regular Si-Si bond with added H and Cl near the interface of SiO2 on Si0.75Ge0.25(001) strained to Si, depth in Si₀.₇₅Ge₀.₂₅ = 1.6 Å, relative to interface 1
functional: r2SCAN meta-GGA
remark: one site in one model; this method missed its lab check
Si-H bond length (charge state 0): 1.495 Å
harmonic Si-H stretch wavenumber (charge state 0): 2099 cm-1
anharmonic Si-H stretch wavenumber (charge state 0): 2016 cm-1
harmonic Si-D stretch wavenumber (charge state 0): 1510 cm-1
anharmonic Si-D stretch wavenumber (charge state 0): 1467 cm-1